Computed values

Task: estimate the r²SCAN result for monoclinic Cu4Ag [C2/m, no. 12] ((100) biaxial strain, ε = -1%).
Answer: maximum first-shell bond length around silver 2.671 Å and out-of-plane strain normal to (100) 1.431 %

Task: estimate the r²SCAN result for monoclinic Bi2In3Ag3 [Pm, no. 6] (at a pressure of 1.5 GPa).
Answer: maximum first-shell bond length around silver 3.426 Å and (V − V0)/V0 -3.481 %

Q: What does GGA-PBE give for monoclinic Sn2Ni3Ag2 [C2/m, no. 12] (-0.75% [010] uniaxial strain)?
A: The maximum first-shell bond length around silver is 2.877 Å and the average strain perpendicular to the loading direction is 0.276 %.

Q: What does GGA-PBE give for orthorhombic Ag2ClBr [Imma, no. 74] ((001) biaxial strain, ε = +2.4%)?
A: The maximum first-shell bond length around silver is 2.956 Å and the out-of-plane strain normal to (001) is -3.187 %.

Q: What does GGA-PBE give for ε-silver vanadium oxide (+1.5% [001] uniaxial strain)?
A: The maximum first-shell bond length around silver is 2.444 Å and the average strain perpendicular to the loading direction is -0.474 %.

Q: What does GGA-PBEsol give for monoclinic Sn2AlAgNa4 [C2/m, no. 12] (+1% [001] uniaxial strain)?
A: The maximum first-shell bond length around silver is 2.805 Å and the average strain perpendicular to the loading direction is -0.240 %.

Task: estimate the GGA-PBEsol result for orthorhombic silver metaniobate [Cmcm, no. 63] (-1% [001] uniaxial strain).
Answer: maximum first-shell bond length around silver 2.933 Å and average strain perpendicular to the loading direction 0.256 %

Task: estimate the GGA-PBE result for monoclinic SnCuAg2 [Pm, no. 6] (+3.6% [010] uniaxial strain).
Answer: maximum first-shell bond length around silver 3.091 Å and average strain perpendicular to the loading direction -1.327 %

Task: estimate the r²SCAN result for orthorhombic AgYSTe [Pmm2, no. 25] ((001) biaxial strain, ε = -2%).
Answer: maximum first-shell bond length around silver 2.865 Å and out-of-plane strain normal to (001) 2.072 %

Task: estimate the r²SCAN result for AuAg12In3 [Pmmm] (+1.6% uniaxial strain along [010]).
Answer: maximum first-shell bond length around silver 3.051 Å and average strain perpendicular to the loading direction -0.547 %

Q: What does LDA give for orthorhombic AgPtMo2 [Pmm2, no. 25]?
A: The maximum first-shell bond length around silver is 2.827 Å.

Task: estimate the GGA-PBEsol result for orthorhombic In2Cu3Ag3 [Pmm2, no. 25].
Answer: maximum first-shell bond length around silver 3.285 Å

Q: What does GGA-PBEsol give for orthorhombic InAgSTe [I212121, no. 24] (-1.5% [010] uniaxial strain)?
A: The maximum first-shell bond length around silver is 2.758 Å and the average strain perpendicular to the loading direction is 0.675 %.

Q: What does GGA-PBEsol give for monoclinic PdAgCo2 [P2/m, no. 10] (+0.5% [001] uniaxial strain)?
A: The maximum first-shell bond length around silver is 2.666 Å and the average strain perpendicular to the loading direction is -0.160 %.

Q: What does GGA-PBEsol give for orthorhombic AgLiS2 [Pnnm, no. 58] (+1.5% [001] uniaxial strain)?
A: The maximum first-shell bond length around silver is 2.395 Å and the average strain perpendicular to the loading direction is -0.633 %.

Q: What does GGA-PBEsol give for AgCrO2 [C2/m] (-3% biaxial strain in the (100) plane)?
A: The maximum first-shell bond length around silver is 2.075 Å and the out-of-plane strain normal to (100) is 3.258 %.

Q: What does r²SCAN give for monoclinic silver plumbite [C2/c, no. 15] ((001) biaxial strain, ε = -3%)?
A: The maximum first-shell bond length around silver is 2.098 Å and the out-of-plane strain normal to (001) is 3.234 %.

Task: estimate the PBE+D3(BJ) result for orthorhombic Ag2H2PCl [Amm2, no. 38].
Answer: maximum first-shell bond length around silver 2.981 Å

Task: estimate the r²SCAN result for monoclinic silver orthovanadate ((001) biaxial strain, ε = -0.75%) (remark: doubtful: two programs disagree under PBEsol).
Answer: maximum first-shell bond length around silver 2.404 Å

Task: estimate the r²SCAN result for orthorhombic AgAu2Zr5Hf [Fmm2, no. 42] ((001) biaxial strain, ε = +3%).
Answer: maximum first-shell bond length around silver 3.304 Å and out-of-plane strain normal to (001) -4.076 %

Task: estimate the GGA-PBEsol result for Mn3Ni2AgP3 [Amm2].
Answer: maximum first-shell bond length around silver 2.823 Å

Q: What does GGA-PBE give for monoclinic Cu4AgAs3S4 [Pm, no. 6] ((001) biaxial strain, ε = -1.5%)?
A: The maximum first-shell bond length around silver is 2.749 Å and the out-of-plane strain normal to (001) is 1.480 %.

Q: What does r²SCAN+D3(BJ) give for orthorhombic AgNS2 [Imm2, no. 44] (at a pressure of 8 GPa)?
A: The maximum first-shell bond length around silver is 2.114 Å and the (V − V0)/V0 is -15.58 %.

Q: What does GGA-PBEsol give for orthorhombic Sn2Ag3Au3 [Pmm2, no. 25]?
A: The maximum first-shell bond length around silver is 3.080 Å.

Q: What does GGA-PBE give for orthorhombic Pd2AuAgLi2O4 [Pmm2, no. 25]?
A: The maximum first-shell bond length around silver is 2.244 Å.

Q: What does GGA-PBE give for monoclinic Al3AgCo2 [Cm, no. 8] (at a pressure of 3 GPa)?
A: The maximum first-shell bond length around silver is 3.045 Å and the (V − V0)/V0 is -2.174 %.

Task: estimate the PBE+D3(BJ) result for orthorhombic AlAgOSe [Pmm2, no. 25] (at a pressure of 0.5 GPa).
Answer: maximum first-shell bond length around silver 2.899 Å and (V − V0)/V0 -2.336 %

Q: What does r²SCAN give for orthorhombic Nb3Ag2S6Te [Amm2, no. 38]?
A: The maximum first-shell bond length around silver is 2.555 Å.

Q: What does r²SCAN give for monoclinic AgW3Ta [Cm, no. 8] (-1% [001] uniaxial strain)?
A: The maximum first-shell bond length around silver is 3.235 Å and the average strain perpendicular to the loading direction is 0.281 %.

Q: What does r²SCAN give for Ag3Cu3AlSn [Pm] (+2.4% biaxial strain in the (001) plane)?
A: The maximum first-shell bond length around silver is 2.989 Å.

Q: What does r²SCAN give for W4Mo2Ir3Ag3 [Pm] (-2% biaxial strain in the (001) plane)?
A: The maximum first-shell bond length around silver is 2.881 Å and the out-of-plane strain normal to (001) is 1.939 %.

Task: estimate the GGA-PBE result for monoclinic AlAgCoAs [Pm, no. 6] ((001) biaxial strain, ε = -1.5%).
Answer: maximum first-shell bond length around silver 3.091 Å and out-of-plane strain normal to (001) 1.650 %